According to PET-MAD-S 1.6 (machine-learned potential), trigonal Ga₂Al₄P₃Sb₃ in P3m1 has a formation energy per atom of -0.34 eV per atom.
According to PET-OMat-S (machine-learned potential), MnRuAl in P4/nmm has a formation energy per atom of -0.30 eV per atom.